Computed values

According to hybrid DFT (HSE06), Se2SnZr in R-3m, rhombohedral has a calculated energy gap including spin-orbit interaction of 0.00 eV. According to hybrid DFT (HSE06), S2Ta3 in Aem2, orthorhombic has a calculated energy gap including spin-orbit interaction of 0.00 eV.